{"compound": "gas-phase reaction SiH3OCH(CH3)2 → SiH2OCH(CH3)2 + H", "method": "RPBE//PBE0-D3(BJ)", "remark": "not checked against measurements", "reaction enthalpy at 298 K [kJ/mol]": 350.0}
{"compound": "a-Al2O3 with a surface OH coverage of 7.2 per nm²", "system": "reaction O-H* + Ru(PhEt)(Et-chd) → O-Ru(PhEt)(Et-chd·H)* (Ru(PhEt)(Et-chd) = (1-ethyl-1,4-cyclohexadiene)(ethylbenzene)ruthenium), lateral cell area 1.11 nm², under 10 Pa of gas", "method": "transition-state theory on HSE06-D3(BJ)//r2SCAN+rVV10", "remark": "r2SCAN+rVV10 missed its lab check on sticking probabilities; a lower path may exist; crowded by its periodic images; one patch of a glass that a learned potential made; the product can fall back, so it assumes a further step that takes 1 s; the slab has a lower form", "log10 of the net rate per site in s⁻¹, ignoring competing reactions (150 °C)": -15.4, "log10 of the net rate per site in s⁻¹, ignoring competing reactions (250 °C)": -15.2, "log10 of the net rate per site in s⁻¹, ignoring competing reactions (350 °C)": -15.4, "log10 of the net rate per site in s⁻¹, ignoring competing reactions (450 °C)": -15.5}
{"compound": "electron-induced loss of a singly charged hydrogen cation from gas-phase RhH2F leaving neutral RhHF and 2 free electrons", "method": "ωB97M-V//ωB97X-D3(BJ)", "remark": "not checked against measurements; a species has a lower, rearranged form", "thermochemical threshold energy at 0 K [eV]": 16.14}
{"compound": "silicon dangling bond back-bonded to three silicon atoms near the interface of Al2O3 with Si(001)", "system": "0.5 Å into the Si from interface 2, the lower (001) face of Si against Al2O3, total charge 0, reaction: Si• + HF → Si-F + H", "method": "r2SCAN+rVV10", "remark": "one path at one site in one model; the released atom ends up bonded, not free; an end point may not be fully relaxed; not checked against measurements", "energy of the initial state relative to the neutral dangling bond alone and HF in the gas [eV]": -0.58, "reaction energy from separated reactants to separated products [eV]": 0.03}
{"compound": "InCl(PH3)⁺ + Cl + 2e⁻ channel in electron ionization of gaseous InCl2(PH3)", "method": "r2SCAN-D4//ωB97X-D3(BJ)", "remark": "not checked against measurements", "thermochemical threshold energy at 0 K [eV]": 10.45}
{"compound": "CH4 adsorbed on amorphous HfO2 with 6.7 F per nm²", "system": "coverage 0.84 per nm², intact", "method": "RPBE-D3//r2SCAN+rVV10", "remark": "not checked against measurements; one small patch, and a learned potential made the glass; the surface is metastable, as it has a lower form", "adsorption energy (negative if bound) [eV]": -0.27}
{"compound": "tetragonal (P42/nmc) Hf0.5Zr0.5O2 with Ce on 6.25% of the cation sites", "system": "clamped to the polar phase's (001) plane at -1% biaxial strain, in its own lowest orientation, one quasi-random Hf15Zr15Ce2O64 cell", "method": "DFT-PBEsol", "remark": "not checked against measurements", "mean optical permittivity": 5.55}
{"compound": "face-centered cubic cobalt metal", "system": "Ni substitutional", "method": "RPBE", "remark": "this method missed its lab check", "change in formation energy at a hydrostatic volume change of -1.5% [meV]": -2, "change in formation energy at a hydrostatic volume change of +1.5% [meV]": 2, "change in formation energy at -2% biaxial strain in the (111) plane [meV]": -4, "change in formation energy at +2% biaxial strain in the (111) plane [meV]": 4, "change in formation energy at -1% strain under uniaxial stress along [100] [meV]": -1, "change in formation energy at +1% strain under uniaxial stress along [100] [meV]": 0}
{"compound": "gas-phase reaction Pt(CO)2 → Pt(CO) + CO", "method": "PBE0-D3(BJ)", "remark": "not checked against measurements", "bond dissociation enthalpy at 298 K [kJ/mol]": 213.6, "reaction entropy at 298 K and 1 bar [J/(mol K)]": 137}
{"compound": "reaction Rh(cod)* + O* → Rh* + cyclo[CH(O)CH2CH2CHCHCH2CH2CH]* on Rh(111)", "system": "cod: 1,5-cyclooctadiene", "method": "harmonic transition-state theory on RPBE//rev-vdW-DF2", "remark": "a much lower path may exist; only an estimate, as no saddle converged", "log10 of the forward rate constant in s⁻¹ (200 °C, per site at unit coverages)": -22.1, "log10 of the forward rate constant in s⁻¹ (300 °C, per site at unit coverages)": -16.2, "log10 of the forward rate constant in s⁻¹ (400 °C, per site at unit coverages)": -12.1, "log10 of the backward rate constant in s⁻¹ (300 °C, per site at unit coverages)": 4.2}
{"compound": "gaseous Ru(PhEt)(dmbd)", "system": "name: (2,3-dimethylbutadiene)(ethylbenzene)ruthenium", "method": "r2SCAN-D4//ωB97X-D3(BJ)", "remark": "not checked against measurements; the ion is at best metastable", "adiabatic electron affinity [eV]": -0.44, "anion vertical detachment energy [eV]": 0.31}
{"compound": "F⁻ + SiI3⁺ ion-pair channel of gas-phase SiFI3 under electron impact", "method": "r2SCAN-D4//ωB97X-D3(BJ)", "remark": "not checked against measurements", "thermochemical threshold energy at 0 K [eV]": 10.00}